Computed values

r²SCAN gives Zr5CuPb3 (#193) a net magnetic moment μ of 0.00 μB/atom.

r²SCAN+rVV10 gives Ra2BiFeS5 (Pnma) a net magnetic moment μ of 0.00 μB/atom.

r²SCAN predicts that Ba2Mg3F10 (C2/m) has a net magnetic moment μ of 0.00 μB/atom.

r²SCAN gives BaMg3Ga2 (C2/m) a net magnetic moment μ of 0.00 μB/atom.